Calculations on a shorted capacitor of polar (Pca21) HfO2 (001) between W(110) electrodes (8 cation planes thick, bcc W strained to fit the film, abrupt single-domain model, polarization counted from cubic fluorite, with 1 O added for each outermost cation at its top interface, polarized toward the top interface, at the interface that the polarization points away from) with r2SCAN+rVV10 (remark: not checked against measurements) yield a d(outermost film cations–first electrode plane) of 2.78 angstrom, a corrugation of the electrode plane nearest the film of 0.24 angstrom, a Bader charge summed over the near half of the electrode, per interface area of 3.19 e/nm², a mean QTAIM charge of the outermost O atoms in the film of -1.25 e and a max. height of film O above the film's terminating cation layer of 1.47 angstrom.
Calculations on a shorted capacitor of wurtzite Zn0.67Mg0.33O (0001) between Ti-ended TiB2(0001) electrodes (8 cation planes thick, ordered alloy with zigzag chains of the rarer cation, AlB2-type TiB2 strained to fit the film, single domain, at the interface that the polarization points toward) with r2SCAN+rVV10 (remark: not checked against measurements; the electrode is strained by up to 7.3%; an interface reacted; the film reconstructed here) yield a d(outermost film cations–first electrode plane) of 2.72 angstrom, a corrugation of the electrode plane nearest the film of 0.04 angstrom, a Bader charge summed over the near half of the electrode, per interface area of 10.32 e/nm², a mean QTAIM charge of the outermost O atoms in the film of -1.40 e and a max. height of film O above the film's terminating cation layer of 1.47 angstrom.
With r2SCAN+rVV10, we obtain for a short-circuited Ag(001)/PbZr₀.₅Ti₀.₅O₃(001)/Ag(001) capacitor with a tetragonal P4mm film (16 cation planes thick, ending in (Zr,Ti)O2 below and PbO above, ordered alloy, fcc Ag strained to fit the film, single domain, polarized toward the top interface, at the interface that the polarization points toward) (remark: not checked against measurements) a d(outermost film cations–first electrode plane) of 2.44 angstrom, a corrugation of the electrode plane nearest the film of 0.00 angstrom, a Bader charge summed over the near half of the electrode, per interface area of -0.87 e/nm², a mean QTAIM charge of the outermost O atoms in the film of -1.20 e and a max. height of film O above the film's terminating cation layer of -0.33 angstrom.
Calculations on a zero-bias junction of FE Hf₀.₅Zr₀.₅O₂(001) (Pca2_1) with Ti-terminated TiN(111) on both sides (8 cation planes thick, ordered alloy, rock-salt TiN strained to fit the film, single domain, polarization counted from cubic fluorite, with Ge in place of all the outermost cations at its top interface, polarized toward the top interface, at the interface that the polarization points away from) with r2SCAN+rVV10 (remark: not checked against measurements; an interface reacted) yield a d(outermost film cations–first electrode plane) of 2.79 angstrom, a corrugation of the electrode plane nearest the film of 0.19 angstrom, a Bader charge summed over the near half of the electrode, per interface area of 6.20 e/nm², a mean QTAIM charge of the outermost O atoms in the film of -1.40 e and a max. height of film O above the film's terminating cation layer of 1.70 angstrom.
Calculations on a short-circuited Mo(110)/Hf₀.₅Zr₀.₅O₂(001)/Mo(110) capacitor with a polar Pca2_1 film (8 cation planes thick, ordered alloy, bcc Mo strained to fit the film, abrupt single-domain model, polarization counted from cubic fluorite, with W in place of the metal of the electrode's first plane at its top interface, polarized away from the top interface, at the interface that the polarization points away from) with r2SCAN+rVV10 (remark: not checked against measurements) yield a d(outermost film cations–first electrode plane) of 2.79 angstrom, a corrugation of the electrode plane nearest the film of 0.26 angstrom, a Bader charge summed over the near half of the electrode, per interface area of 3.24 e/nm², a mean QTAIM charge of the outermost O atoms in the film of -1.26 e and a max. height of film O above the film's terminating cation layer of 1.48 angstrom.
Calculations on a short-circuited Ru(0001)/Hf₀.₅Zr₀.₅O₂(111)/Ru(0001) capacitor with a polar Pca2_1 film (6 cation planes thick, ordered alloy, hcp Ru strained to fit the film, abrupt single-domain model, polarization counted from cubic fluorite, with V in place of all the outermost cations and 1/2 O added for each outermost cation at its top interface, polarized toward the top interface, at the interface that the polarization points away from) with r2SCAN+rVV10 (remark: not checked against measurements; the film became distorted at an interface) yield a d(outermost film cations–first electrode plane) of 2.90 angstrom, a corrugation of the electrode plane nearest the film of 0.16 angstrom, a Bader charge summed over the near half of the electrode, per interface area of 1.48 e/nm², a mean QTAIM charge of the outermost O atoms in the film of -1.24 e and a max. height of film O above the film's terminating cation layer of 1.00 angstrom.
With r2SCAN+rVV10, we obtain for the Ir(111)/Pca2_1-Hf₀.₅Zr₀.₅O₂(111)/Ir(111) junction in short circuit (6 cation planes thick, ordered alloy, fcc Ir strained to fit the film, abrupt single-domain model, polarization counted from cubic fluorite, with 1 O added for each outermost cation at its top interface, polarized away from the top interface, at the interface that the polarization points away from) (remark: not checked against measurements) a d(outermost film cations–first electrode plane) of 3.64 angstrom, a corrugation of the electrode plane nearest the film of 0.12 angstrom, a Bader charge summed over the near half of the electrode, per interface area of 6.99 e/nm², a mean QTAIM charge of the outermost O atoms in the film of -1.03 e and a max. height of film O above the film's terminating cation layer of 2.48 angstrom.
Calculations on a zero-bias junction of FE Hf₀.₅Zr₀.₅O₂(001) (Pca2_1) with Ta-terminated TaN(111) on both sides (8 cation planes thick, ordered alloy, rock-salt TaN strained to fit the film, abrupt single-domain model, polarization counted from cubic fluorite, with 1/2 O removed and 1/2 N added for each outermost cation at its top interface, polarized away from the top interface, at the interface that the polarization points away from) with r2SCAN+rVV10 (remark: not checked against measurements; an electrode reconstructed) yield a d(outermost film cations–first electrode plane) of 2.86 angstrom, a corrugation of the electrode plane nearest the film of 0.31 angstrom, a Bader charge summed over the near half of the electrode, per interface area of 5.27 e/nm², a mean QTAIM charge of the outermost N atoms in the film of -1.70 e, a mean QTAIM charge of the outermost O atoms in the film of -1.32 e and a max. height of film N above the film's terminating cation layer of 1.57 angstrom.
Calculations on a wurtzite Al₀.₈₆B₀.₁₄N(0001) film sandwiched between two Cu(111) electrodes under short-circuit boundary conditions (8-cation-plane film with zigzag chains of the minority cation, fcc Cu strained to the film lattice, abrupt single-domain model, at the interface P points to) with r2SCAN+rVV10 (remark: not checked against measurements; the electrode is strained by up to 6.1%) yield a d(outermost film cations–first electrode plane) of 2.34 angstrom, a corrugation of the electrode plane nearest the film of 0.13 angstrom, a Bader charge summed over the near half of the electrode, per interface area of -4.67 e/nm², a mean QTAIM charge of the outermost N atoms in the film of -2.37 e and a max. height of film N above the film's terminating cation layer of -0.51 angstrom.
With r2SCAN+rVV10, we obtain for a wurtzite Al₀.₆₇Sc₀.₃₃N(0001) film sandwiched between two Mo(110) electrodes under short-circuit boundary conditions (8 cation planes thick, ordered alloy with zigzag chains of the rarer cation, bcc Mo strained to fit the film, single domain, with Ti in place of the metal of the electrode's first plane at its top interface, polarized toward the top interface, at the interface that the polarization points away from) (remark: not checked against measurements; an interface reacted) a d(outermost film cations–first electrode plane) of 2.54 angstrom, a corrugation of the electrode plane nearest the film of 0.29 angstrom, a Bader charge summed over the near half of the electrode, per interface area of 3.23 e/nm², a mean QTAIM charge of the outermost N atoms in the film of -2.02 e and a max. height of film N above the film's terminating cation layer of 0.85 angstrom.
Calculations on a wurtzite Al₀.₈₆B₀.₁₄N(0001) film sandwiched between N-terminated TiN(111) electrodes under short-circuit conditions (8 cation planes thick, ordered alloy with zigzag chains of the rarer cation, rock-salt TiN strained to fit the film, single domain, at the interface that the polarization points toward) with r2SCAN+rVV10 (remark: not checked against measurements; an electrode reconstructed; an interface reacted) yield a d(outermost film cations–first electrode plane) of 1.88 angstrom, a corrugation of the electrode plane nearest the film of 0.08 angstrom, a Bader charge summed over the near half of the electrode, per interface area of -7.10 e/nm², a mean QTAIM charge of the outermost N atoms in the film of -2.34 e and a max. height of film N above the film's terminating cation layer of -0.51 angstrom.
Calculations on a short-circuited RuAl(110)/Hf₀.₅Zr₀.₅O₂(001)/RuAl(110) capacitor with a ferroelectric Pca2_1 film (8 cation planes thick, ordered alloy, CsCl-type RuAl strained to fit the film, abrupt single-domain model, polarization counted from cubic fluorite, with 1/2 N added for each outermost cation at its top interface, polarized toward the top interface, at the interface that the polarization points away from) with r2SCAN+rVV10 (remark: not checked against measurements) yield a d(outermost film cations–first electrode plane) of 2.71 angstrom, a corrugation of the electrode plane nearest the film of 0.27 angstrom, a Bader charge summed over the near half of the electrode, per interface area of 3.58 e/nm², a mean QTAIM charge of the outermost O atoms in the film of -1.39 e and a max. height of film O above the film's terminating cation layer of 1.55 angstrom.